Formula & Space group & System & Method & Remark & Result \\
\hline
spinel Y2CdS4 & Fd-3m & -3% biaxial strain in the (001) plane & DFT (PBEsol) & - & volume 24.0 Å³ per atom \\
ordered Ge1.5Si1.5N4 & R3, no. 146 & biaxial ε_∥ = +1.2%, (10-10) plane & DFT (PBE) & - & calculated direct gap E_g,dir 2.710 eV \\
ordered Sn0.25Si0.25Ge0.5 & R3m, no. 160 & +1.2% uniaxial deformation along [0001] & DFT (LDA) & - & density of states within about 0.2 eV of the Fermi energy 0.074 states/eV per atom \\
HfNb6N7 & R-3m & - & PET-OMat-S (machine-learned potential) & - & single-crystal elastic constant C44 158.8 GPa; Poisson's ratio (Hill) 0.342; polycrystalline P-wave velocity 6.661 km s⁻¹; polycrystalline shear wave velocity 3.267 km s⁻¹; Debye temperature Θ_D from the average sound velocity 488.8 K \\
Gd2AuSn4 & P-4m2, no. 115 & uniaxial [100] strain of +2.4%, laterally clamped & SevenNet-l3i5 (machine-learned potential) & - & elastic strain energy 3.721 meV atom⁻¹; σ (uniaxial, tension positive) 1.806 GPa \\
K2BaSi4 & Ima2, no. 46 & (001) in-plane biaxial strain of +1.5%, no out-of-plane cell relaxation & HSEsol & - & calculated direct gap E_g,dir 1.878 eV \\
gallium telluride & - & ultrathin sheet, ε_biax = -1% in plane & DFT (r2SCAN) & - & CBM depth below vacuum 3.67 eV \\
ordered Sn0.5Si0.5O2 & Pc, no. 7 & +3% uniaxial deformation along [010] & HSE06@PBE & - & calculated direct gap E_g,dir 5.163 eV \\
ordered Sn0.5Ge0.5 & Pmma, no. 51 & [100], [010] shear strain component = +1.5% & PW91 & doubtful & density of states within about 0.2 eV of the Fermi energy 0.120 states/eV per atom \\
ordered In0.5Ga0.5AlSe3 & Cm, no. 8 & biaxial ε_∥ = -1.2%, (001) plane & DFT (r2SCAN) & - & unit-cell parameter a 16.62 angstrom; lattice parameter b 3.758 angstrom; unit-cell edge length c 10.70 angstrom; ρ_calc 4.261 g/cm3; average nearest-neighbor distance 2.421 angstrom; d_min(Se–first shell) 2.339 angstrom \\
Sn3CGe2 & I-4m2 & +2.25% biaxial strain in the (001) plane, other dimensions held & PBEsol+D3 & - & density of states within about 0.2 eV of the Fermi energy 0.206 states/eV per atom \\
IrRu2NiGe2 & P-4m2, no. 115 & - & DFT (PBE) & - & calculated bandgap energy 0.00 eV \\
ordered CrSe0.5Te0.5 & P4mm, no. 99 & - & DFT (LDA) & - & density of states within about 0.2 eV of the Fermi energy 0.932 states/eV per atom; average Fermi velocity 2.060 10⁵ m/s; spin polarization around the Fermi energy 41.03 %; maximum atom-resolved spin moment 0.292 μ_B \\
TaHf3N4 & R-3m, no. 166 & at a pressure of 1.5 GPa & DFT (PBEsol) & - & volume 11.1 Å³ per atom \\
HfTaCSi & P4/mmm, no. 123 & - & DFT (PBEsol) & - & density of states within about 0.2 eV of the Fermi energy 0.396 states/eV per atom; average Fermi velocity 5.702 10⁵ m/s \\
ordered ScGa0.5Al0.5S3 & R3, no. 146 & - & DFT (LDA) & - & E_f -1.51 eV/atom \\
NbMo7N8 & P3m1, no. 156 & -2% uniaxial deformation along [0001] & DFT (PBEsol) & - & density of states within about 0.4 eV of the Fermi energy 0.420 states/eV per atom; elastic strain energy 8.069 meV atom⁻¹; σ (uniaxial, tension positive) -12.90 GPa \\
Cd3SnS4 & Pm-3m, no. 221 & - & PET-OMAD-S (machine-learned potential) & - & bulk elastic modulus 74 GPa \\
GaZnInO4 & R3m, no. 160 & in the GaCdInO4 lattice & DFT (r2SCAN) & - & directionally averaged hole effective mass (harmonic mean) 1.124 m0 \\
ordered ZnSe0.5S0.5 & P-4m2, no. 115 & biaxial ε_∥ = +2%, (001) plane & SCAN & - & elastic strain energy 5.256 meV atom⁻¹; average in-plane normal stress (+ tensile, − compressive) 1.771 GPa \\
AlB2As3 & P3m1 & +1.6% biaxial strain in the (0001) plane & r2SCAN+rVV10 & - & volume 17.7 Å³ per atom \\
ordered Ga0.5Al0.5Sb0.25As0.75 & Cm, no. 8 & biaxial ε_∥ = +0.75%, (010) plane & MACE-MPA-0 (machine-learned potential) & - & volume 25.1 Å³ per atom \\
PbTiGe2 & Pmm2, no. 25 & in the PbSiGe2 lattice & DFT (PBEsol) & - & average nearest-neighbor distance 2.506 angstrom; average nearest-neighbor distance at the 4-coordinate Ti site 2.578 angstrom \\
ordered RuGe0.75Sn0.25 & R3, no. 146 & biaxial ε_∥ = +1.6%, (0001) plane & vdW-DF-cx & - & volume 15.5 Å³ per atom \\